First-principles data

r²SCAN+rVV10 predicts that an isolated sheet of NiCdCl4 in C2/m (2-layer slab) has a theoretical E_gap of 2.57 eV.